DFT results

Crystal, Space group, Functional, Remark, Result
Re, P63/mmc, r2SCAN meta-GGA, not checked against measurements, bulk ballistic conductance per unit area along [11-2-3] at 300 K 1.40 ×10¹⁵ S/m²
Al3Ir, "P63/mmc, hexagonal", PBEsol + non-self-consistent spin-orbit coupling on rescaled r2SCAN geometries, not checked against measurements, bulk ballistic conductance per unit area along [10-10] at 300 K 0.261 ×10¹⁵ S/m²